Computed values

We ran GLLB-SC on CaBe2CS in P3m1 and found that its hole effective mass mh* harmonically averaged over directions is 0.546 mₑ. We ran PBE+D3(BJ) on a sheet of LiO4I in I41/a (4 layers) (remark: doubtful) and found that its hole effective mass mh* harmonically averaged over directions is 3.673 mₑ. We ran LDA on a nanosheet of arsenic triselenide in C2/m, monoclinic (2 layers) and found that its hole effective mass mh* harmonically averaged over directions is 0.255 mₑ. We ran GGA-PBEsol on Al₃As₂InP₂ in Fmm2, orthorhombic and found that its hole effective mass mh* harmonically averaged over directions is 0.241 mₑ and its mixing energy relative to In₂PAs and Al₂PAs in the P-4m2 structure is 2.539 meV per atom. When GeN₈Si₂Sn₂Zr in Pm, monoclinic is calculated with mBJ (remark: doubtful), the hole effective mass mh* harmonically averaged over directions is 1.841 mₑ. When Al₃N₅ScY in Imm2, orthorhombic is calculated with GGA-PBEsol, the hole effective mass mh* harmonically averaged over directions is 0.411 mₑ. When As₂Mg₆PSb in Fmm2, orthorhombic is calculated with r²SCAN+D3(BJ) (remark: doubtful), the hole effective mass mh* harmonically averaged over directions is 0.641 mₑ. We ran GGA-PBEsol on Al2ScGaN4 in Cm and found that its hole effective mass mh* harmonically averaged over directions is 0.682 mₑ, its Voigt–Reuss–Hill shear modulus is 154.0 GPa, its Young's modulus (Voigt–Reuss–Hill average) is 378.7 GPa, its highest Gamma-point phonon wavenumber of the calculated cell is 708.6 cm^-1, its ν (Hill average) is 0.230 and its polycrystalline longitudinal sound velocity is 9.371 km s⁻¹. We ran LDA on Al₅AsGaP₅ in Pmm2, orthorhombic and found that its hole effective mass mh* harmonically averaged over directions is 0.320 mₑ and its mixing energy relative to GaAl₅As₆ and GaAl₅P₆ in the Pmm2 structure is 4.540 meV per atom. When Al₄BGaIn₂N₈ in Cm, monoclinic is calculated with GGA-PBEsol, the hole effective mass mh* harmonically averaged over directions is 0.720 mₑ and the mixing energy relative to InGaAl₂N₄ and InBAl₂N₄ in the Pm structure is 20.74 meV per atom. We ran r²SCAN on Al₂B₅N₈Sc in Cm, monoclinic and found that its hole effective mass mh* harmonically averaged over directions is 2.415 mₑ. We ran GGA-PBEsol on Ba₂CdO₆Sr₃ in Pmm2, orthorhombic (remark: doubtful) and found that its hole effective mass mh* harmonically averaged over directions is 0.903 mₑ. When a nanosheet of SSeSn₂ in P2₁/m, monoclinic (1 layer) is calculated with rev-vdW-DF2, the hole effective mass mh* harmonically averaged over directions is 0.295 mₑ. We ran GGA-PBE on Al₄BGaN₆ in Cm, monoclinic and found that its hole effective mass mh* harmonically averaged over directions is 0.754 mₑ and its highest Gamma-point phonon wavenumber of the calculated cell is 864.3 cm^-1. When GeHf₄O₁₆SiSn₂ in Pmmm, orthorhombic is calculated with SCAN, the hole effective mass mh* harmonically averaged over directions is 1.694 mₑ. When Bi3GaO6 in R3 is calculated with rSCAN (remark: doubtful), the hole effective mass mh* harmonically averaged over directions is 1.144 mₑ. We ran r²SCAN on Ge₃Mg₈Si in Pm-3m, cubic and found that its hole effective mass mh* harmonically averaged over directions is 0.213 mₑ, its Voigt–Reuss–Hill shear modulus is 49.90 GPa, its Young's modulus (Voigt–Reuss–Hill average) is 116.0 GPa, its highest Gamma-point phonon wavenumber of the calculated cell is 341.4 cm^-1, its mixing energy relative to Mg₂Si and Mg₂Ge in the Fm-3m structure is -0.003 meV per atom and its ν (Hill average) is 0.162. We ran GGA-PBE on Al₄B₂NP₅ in P1, triclinic and found that its hole effective mass mh* harmonically averaged over directions is 0.436 mₑ and its mixing energy relative to Al₆P₅N and B₆P₅N in the P31m structure is 82.04 meV per atom. We ran GGA-PBEsol on a nanosheet of Mo₄SSe₇ in Cm, monoclinic (1 layer) and found that its hole effective mass mh* harmonically averaged over directions is 0.607 mₑ. We ran GGA-PBE on SnSiO4 in Fmmm (remark: doubtful) and found that its hole effective mass mh* harmonically averaged over directions is 1.573 mₑ. We ran GGA-PBEsol on zinc indium selenide in Aem2, orthorhombic (remark: doubtful) and found that its hole effective mass mh* harmonically averaged over directions is 0.275 mₑ. When O₆Sn₅Zn in Pmm2, orthorhombic is calculated with vdW-DF, the hole effective mass mh* harmonically averaged over directions is 1.002 mₑ. When LiNaO₆Ta₂ in R3, rhombohedral is calculated with GGA-PBE, the hole effective mass mh* harmonically averaged over directions is 2.658 mₑ. When a sheet of BiSb3Se4Te2 in Pm (1 layer) is calculated with PBE+D3(BJ) (remark: doubtful), the hole effective mass mh* harmonically averaged over directions is 0.826 mₑ.